According to r2SCAN+rVV10, NaMgPdAgBiSb (R3m) has a shear modulus of 21 GPa and a Young's modulus of 58 GPa.
According to DFT (r2SCAN), AlSb (Pm-3n) has a shear modulus of 18 GPa and a Young's modulus of 48 GPa. In the lab, AlSb (F-43m) shows a shear modulus of 32.5 GPa (isotropic average). In the lab, AlSb (zincblende, F-43m) shows a Young's modulus of 79.4 GPa (isotropic polycrystal average).